S6 Sn1 Zr2 (P-3m1), -3.6% (0001) biaxial strain by HSE06+D3 => unit cell dimension a 3.525 Å, c 18.36 Å, density 4.147 g cm⁻³, average nearest-neighbor distance ⟨d_NN⟩ 2.527 Å, shortest bond length from S to its first coordination sphere 2.525 Å, maximum first-shell S–neighbour separation r_max 2.528 Å